DFT results

Within HISS, the molecular O2 interstitial defect in a-InGaZnO4 cooled at a rate of 270 K ps⁻¹ (at a site beside a void where it rests at charge 0 as a triplet O2 molecule, with O bonded to In at 2.60 Å, and O bonded to Zn at 2.37 Å) (remark: a learned potential made the glass; not checked against measurements, and a related check on crystals missed; one site in one model) is found to have an Ec − ε(-2/0) of 1.30 eV, an Ec − ε(-1/0) of 1.56 eV and an Ec − ε(-2/-1) of 1.04 eV.

Within r²SCAN on r²SCAN+rVV10 geometries, an O atom (in C5H8O2; bonded to H and C) of reacted acetylacetone (enol) (turned into C6H11O2 (with CH3 from the slab, on Si)) on amorphous SiO2 surface with Si-CH3 species at an areal density of 4.1 nm⁻² (coverage = 0.69/nm2) (remark: one small patch, and a learned potential made the glass; other products may be lower) is found to have a ground-state partial charge on O from Bader analysis of -1.18 e, a Bader charge of O with the core hole (hole charge included) of -0.69 e and a Bader electrons gained by the adsorbate upon core-hole creation (overestimates the charge transfer) of 0.16.